First-principles data

| Crystal | Space group | Case | Theory | Result |
|---|---|---|---|---|
| ordered SnSe$_{0.5}$S$_{0.5}$ | Pmn2$_1$ | - | r2SCAN | calculated Kane energy parameter of the lowest vertical band-to-band transition 2.64 eV; calculated optical absorption edge minus bandgap 0.40 eV |
| magnesium molybdate | P$\bar{4}$2$_1$m | gap: HSE06, wavelength: 589, thickness: 500 | r2SCAN | calculated Kane energy parameter of the lowest vertical band-to-band transition 0.00 eV |
| Ca2P2S6 | P21/c | - | r2SCAN | calculated Kane energy parameter of the lowest vertical band-to-band transition 0.23 eV |
| tritin octafluoride | P2$_1$/c | - | r2SCAN+rVV10 | calculated Kane energy parameter of the lowest vertical band-to-band transition 0.00 eV |
| InGa2Se3 | Cm | - | r2SCAN+rVV10 | calculated Kane energy parameter of the lowest vertical band-to-band transition 2.79 eV |
| W$_4$Mg$_3$Se$_8$Br$_6$ | P312 | - | r2SCAN+rVV10 | calculated Kane energy parameter of the lowest vertical band-to-band transition 3.18 eV |
| RaTeI | C2/m | - | r2SCAN+rVV10 | calculated Kane energy parameter of the lowest vertical band-to-band transition 0.15 eV |
| La$_2$CBr$_2$ | R$\bar{3}$m | - | r2SCAN | calculated Kane energy parameter of the lowest vertical band-to-band transition 0.02 eV; calculated optical absorption edge minus bandgap 0.20 eV |
| BaCdO2 | Cmcm | - | r2SCAN | calculated Kane energy parameter of the lowest vertical band-to-band transition 0.00 eV |
| gamma-palladium(II) chloride | - | gap: HSE06, wavelength: 589, thickness: 500 | r2SCAN+rVV10 | calculated Kane energy parameter of the lowest vertical band-to-band transition 0.00 eV |
| Sb2O2BrCl | P-1 | - | r2SCAN | calculated Kane energy parameter of the lowest vertical band-to-band transition 2.69 eV |
| K$_2$TeCl$_4$ | I4/mmm | - | r2SCAN | calculated Kane energy parameter of the lowest vertical band-to-band transition 0.05 eV |